Calculated properties

[r²SCAN] AgBiOTe (P4/nmm), sheared by +2.25% between the [001] and [110] axes: average nearest-neighbour interatomic distance = 2.611 Å, d_min(Ag–first shell) = 2.870 Å, longest Ag bond length in the first coordination shell = 2.920 Å
[SevenNet-0 (machine-learned potential)] In6P4SbAs (Cm), (010) in-plane biaxial strain of +1.5%: frequency of the lowest Γ-point optical mode (negative values denote imaginary frequencies) = 41.37 cm^-1